Computed values

- magnesium scandium zirconium nitride MgSc2Zr2N5 in No. 139: GGA-PBEsol shear elastic modulus 170 GPa, Young's modulus (Y) 407 GPa
- LiSrYMg3N4 in Pc: PBE0 magnetization M 0.00 μ_B/atom
- NiGe2O6 in No. 136: r²SCAN E_f -1.46 eV per atom
- BC18O2F15 in No. 2: r²SCAN+rVV10 B_0 13 GPa
- Ni16CuSn3GePTeSe in No. 107: r²SCAN E_f -0.22 eV per atom
- Ba3Sb2O in No. 55: r²SCAN+rVV10 E_f -1.79 eV per atom
- vanadium molybdenum oxide VMoO5 in No. 62: r²SCAN (remark: the magnetic order is undecided) magnetization M 0.14 μ_B/atom
- tin arsenide SnAs2 in No. 205: HSE calculated band gap 0.00 eV
- KNaB2Te2O10 in Pna21: DD-r²SCANH with spin-orbit coupling bandgap difference (lowest direct − fundamental, DD-r2SCANH) 0.00 eV
- RbSr3AsI4 in No. 11, Te_I: the study of a defect (r²SCAN, along one configuration coordinate) full width at half maximum of the defect emission at room temperature 0.40 eV, defect Huang-Rhys factor S 36.4
- yttrium molybdenum oxide Y2Mo3O12 in No. 167: r²SCAN shear elastic modulus 15 GPa, Young's modulus (Y) 40 GPa
- monoclinic MnV2O6: r²SCAN+U ΔG_O* − ΔG_OH* 2.11 eV, Gibbs free energy of OH adsorption 1.49 eV
- YSn4Te2 in P-3m1, (0001) surface: GGA-PBEsol work function Φ 5.66 eV
- LiCaY3GeS4 in No. 8: HSEsol E_f -1.93 eV per atom
- barium strontium zirconium oxide BaSrZr2O6 in No. 26: r²SCAN density 5.80 g/cm3, ΔE vs. competing phases 12 meV atom⁻¹, E_coh per atom 6.81 eV per atom
- Ba4Fe3Cr(SO4)8 in No. 1: r²SCAN+U shear elastic modulus 22 GPa, Young's modulus (Y) 56 GPa
- calcium lutetium germanide Ca3Lu2Ge5 in No. 62, (100)-oriented surface: r²SCAN work function Φ 2.09 eV
- GdIn17SiSe8S9 in No. 160: r²SCAN+rVV10 (remark: the magnetic order is undecided) magnetization M 0.19 μ_B/atom
- CuPd(HCO3)(NO3)3 (010) in No. 4: r²SCAN+U+rVV10 (remark: perhaps lowered by a distortion) E_surf 0.44 J m⁻²
- CsScTe2 in R-3m: HSE calculated direct band gap 2.15 eV
- GeAs4Te7 in No. 164: HSE calculated band gap 0.52 eV
- BeAu2HfTe4 in P-42m: HSE calculated direct band gap 2.04 eV, calculated energy gap including spin-orbit interaction 1.64 eV, density 7.70 g/cm3, ΔE vs. competing phases 23 meV atom⁻¹
- CsRh40Te8 in P4/mmm: r²SCAN+rVV10 B_0 45 GPa
- titanium beryllium phosphide TiBeP in No. 194, (10-14)-oriented surface: r²SCAN work function Φ 4.26 eV
- technetium silicide Tc2Si in No. 139: r²SCAN E_f -0.43 eV per atom
- barium actinium telluride BaAc2Te4 in No. 122: HSE calculated direct band gap 2.22 eV, calculated energy gap including spin-orbit interaction 1.86 eV
- neodymium beryllium aluminum sulfide Nd3BeAlS7 in No. 173: r²SCAN electronic contribution to the dielectric constant from r2SCAN 6.37
- Nd5Er9Pt6 in Cm: r²SCAN (remark: 4f moments left out) largest atom-resolved magnetic moment 0.14 μB, saturation magnetisation μ_0M_s 0.10 T, absolute spin polarisation at the Fermi level 18 %, lowest energy among non-FM spin configurations, referenced to FM 11 meV per magnetic atom
- KCu2PaSe4 in C2/m, (10-1) surface: r²SCAN E_surf 0.25 J m⁻²
- Zr7TiNi8CAs7 in No. 6: GGA-PBEsol average volume per atom 14.4 Å³ per atom
- Li2NiO2 in P-3m1: r²SCAN+U largest atom-resolved magnetic moment 1.69 μB, saturation magnetisation μ_0M_s 0.00 T, lowest energy among non-FM spin configurations, referenced to FM -1 meV per magnetic atom
- rubidium magnesium zinc fluoride Rb2MgZnF6 in No. 123: r²SCAN density 4.57 g/cm3, ΔE vs. competing phases 1 meV atom⁻¹, E_coh per atom 4.17 eV per atom